(In, F) co-substituted perovskite SrZrO3 (1 In on Zr sites and 1 F on O sites per 8 formula units) (lowest-energy configuration found, zero stress, space group P1, pseudocubic axes with a ≤ b ≤ c) was studied in PBEsol (remark: not checked against measurements; includes local shifts around the defects), where its mean polar displacement of Zr along a equals 0.002 Å, its mean polar displacement of Zr along b equals 0.006 Å and its mean polar displacement of Zr along c equals 0.019 Å.
Ga-substituted SrZrO3 perovskite (2 Ga replacing Zr, 1 O vacancy, 8-f.u. cell) (energetically lowest arrangement found, zero-stress geometry, Amm2, pseudocubic a ≤ b ≤ c (a shortest, c longest)) was studied in LDA (remark: not checked against measurements; its symmetry isn't settled; includes local shifts around the defects), where its mean polar displacement of Zr along a equals 0.009 Å, its mean polar displacement of Zr along b equals 0.009 Å and its mean polar displacement of Zr along c equals 0.000 Å.